Simulation summary

| Compound | Space group | Functional | Remark | m_h* (harmonic average over directions) [m0] |
|---|---|---|---|---|
| HfZrMo2O10 | P-1 | r2SCAN+D3(BJ) | doubtful | 0.630 |